First-principles data

Calculations on In1 Lu2 Os1 [P4/mmm] with r²SCAN+rVV10 yield a bulk modulus of 100 GPa.
Calculations on Cs1 Cu1 O1 [Cmcm] with HSE06 yield a calculated least direct gap of 2.22 eV and a calculated band gap with spin-orbit coupling of 2.20 eV.